{"compound": "HBr(a) + O(a) → OH(a) + Br(a) on W(110)", "method": "harmonic transition-state theory on r²SCAN+rVV10//rev-vdW-DF2", "remark": "the same calculation in rev-vdW-DF2 missed its lab check on barriers; no saddle, as the path falls straight to the products", "lg(kf/s⁻¹) at 200 °C, site-normalised, unit coverages": 13.0, "lg(kf/s⁻¹) at 300 °C, site-normalised, unit coverages": 12.8, "lg(kf/s⁻¹) at 400 °C, site-normalised, unit coverages": 12.7, "log10 of the reverse reaction rate per site in s⁻¹ at unit coverages and 300 °C": 2.6}
{"compound": "reaction Ir(C2H4)2(acac)* → Ir(CH3C(O)CC(CH3)O)(C2H4)2* + H* on Ir(211)", "system": "acac: acetylacetonate", "method": "harmonic transition-state theory on optB88-vdW//rev-vdW-DF2", "remark": "the same calculation in rev-vdW-DF2 missed its lab check on barriers; it probably has a faster way to split", "log10(kf/s⁻¹) at 200 °C": 6.4, "log10(kf/s⁻¹) at 300 °C": 7.8, "log10(kf/s⁻¹) at 400 °C": 8.8, "log10 of the reverse reaction rate per site in s⁻¹ at unit coverages and 300 °C": -6.9, "log10 of the probability of reaction per surface impingement from the gas at 300 °C": 0.0}
{"compound": "bond scission in adsorbed SiHI yielding SiI* + H* on the Ni/Si termination of NiSi(010) (Miller indices for b < a < c)", "method": "harmonic transition-state theory on RPBE//rev-vdW-DF2", "log10(kf/s⁻¹) at 200 °C": 11.2, "log10(kf/s⁻¹) at 300 °C": 11.6, "log10(kf/s⁻¹) at 400 °C": 11.9, "log10 of the reverse reaction rate per site in s⁻¹ at unit coverages and 300 °C": 7.6}
{"compound": "the reaction SiF3* → SiF2* + F* on Rh(111)", "method": "harmonic transition-state theory on r²SCAN+rVV10//rev-vdW-DF2", "remark": "the same calculation in rev-vdW-DF2 missed its lab check on barriers; the slab's lower magnetic state isn't used", "log10(kf/s⁻¹) at 200 °C": -1.1, "log10(kf/s⁻¹) at 300 °C": 1.3, "log10(kf/s⁻¹) at 400 °C": 3.1, "log10 of the reverse reaction rate per site in s⁻¹ at unit coverages and 300 °C": 9.2}
{"compound": "surface reaction CHCHCHCHCC_ads → CHCCHCHCC_ads + H_ads on single-crystal Mo(110)", "method": "harmonic transition-state theory on RPBE//rev-vdW-DF2", "log10(kf/s⁻¹) at 200 °C": 11.1, "log10(kf/s⁻¹) at 300 °C": 11.5, "log10(kf/s⁻¹) at 400 °C": 11.7, "log10 of the reverse reaction rate per site in s⁻¹ at unit coverages and 300 °C": 1.9}
{"compound": "step in which adsorbed CCH2CH2C and adsorbed O react to give adsorbed CCH2CHC and adsorbed OH on Ru(0001)", "method": "harmonic transition-state theory on rev-vdW-DF2", "remark": "this method missed its lab check on barriers", "lg(kf/s⁻¹) at 200 °C, site-normalised, unit coverages": -2.2, "lg(kf/s⁻¹) at 300 °C, site-normalised, unit coverages": 0.4, "lg(kf/s⁻¹) at 400 °C, site-normalised, unit coverages": 2.2, "log10 of the reverse reaction rate per site in s⁻¹ at unit coverages and 300 °C": 4.6}
{"compound": "the reaction CHCHCHCHCH* + O* → CHCHCHCCH* + OH* on Cu(111)", "method": "harmonic transition-state theory on r²SCAN+rVV10//rev-vdW-DF2", "remark": "the same calculation in rev-vdW-DF2 missed its lab check on barriers", "lg(kf/s⁻¹) at 200 °C, site-normalised, unit coverages": -0.4, "lg(kf/s⁻¹) at 300 °C, site-normalised, unit coverages": 2.0, "lg(kf/s⁻¹) at 400 °C, site-normalised, unit coverages": 3.8, "log10 of the reverse reaction rate per site in s⁻¹ at unit coverages and 300 °C": 0.1}
{"compound": "the reaction SiCl2F2* → SiClF2* + Cl* on Si-terminated CoSi2(111)", "method": "harmonic transition-state theory on r²SCAN+rVV10//rev-vdW-DF2", "remark": "the same calculation in rev-vdW-DF2 missed its lab check on barriers", "log10(kf/s⁻¹) at 200 °C": 1.7, "log10(kf/s⁻¹) at 300 °C": 3.6, "log10(kf/s⁻¹) at 400 °C": 4.9, "log10 of the reverse reaction rate per site in s⁻¹ at unit coverages and 300 °C": -4.5, "log10 of the probability of reaction per surface impingement from the gas at 300 °C": -9.9}
{"compound": "the reaction SiFI2* → SiFI* + I* on Si-terminated C54-TiSi2(111)", "method": "harmonic transition-state theory on RPBE//rev-vdW-DF2", "log10(kf/s⁻¹) at 200 °C": 11.8, "log10(kf/s⁻¹) at 300 °C": 11.9, "log10(kf/s⁻¹) at 400 °C": 12.0, "log10 of the reverse reaction rate per site in s⁻¹ at unit coverages and 300 °C": 10.6}
{"compound": "the reaction CH3CH(CH3)NCHC* → CH3C(CH3)NCHC* + H* on Si-terminated NiSi2(111)", "method": "harmonic transition-state theory on r²SCAN+rVV10//rev-vdW-DF2", "remark": "the same calculation in rev-vdW-DF2 missed its lab check on barriers", "log10(kf/s⁻¹) at 200 °C": 0.1, "log10(kf/s⁻¹) at 300 °C": 2.3, "log10(kf/s⁻¹) at 400 °C": 3.8, "log10 of the reverse reaction rate per site in s⁻¹ at unit coverages and 300 °C": 7.5}
{"compound": "dissociation of adsorbed Al(CH3CH(CH2)CH3)Br into adsorbed Al(CH3CH(CH2)CH3) and adsorbed Br on the Al-terminated Al3Ti(110) surface", "method": "harmonic transition-state theory on r²SCAN+rVV10//rev-vdW-DF2", "remark": "the same calculation in rev-vdW-DF2 missed its lab check on barriers", "log10(kf/s⁻¹) at 200 °C": 10.4, "log10(kf/s⁻¹) at 300 °C": 10.8, "log10(kf/s⁻¹) at 400 °C": 11.0, "log10 of the reverse reaction rate per site in s⁻¹ at unit coverages and 300 °C": 12.4}
{"compound": "the reaction Co(Me-amd)* + H* → Co* + HMe-amd* on Co(0001)", "system": "HMe-amd: N,N'-dimethylacetamidine, Me-amd: N,N'-dimethylacetamidinate", "method": "harmonic transition-state theory on optB88-vdW//rev-vdW-DF2", "remark": "the same calculation in rev-vdW-DF2 missed its lab check on barriers; the saddle is only one stage's, and another may be higher; DFT didn't follow the whole path", "lg(kf/s⁻¹) at 200 °C, site-normalised, unit coverages": -3.8, "lg(kf/s⁻¹) at 300 °C, site-normalised, unit coverages": -0.8, "lg(kf/s⁻¹) at 400 °C, site-normalised, unit coverages": 1.3, "log10 of the reverse reaction rate per site in s⁻¹ at unit coverages and 300 °C": 4.5}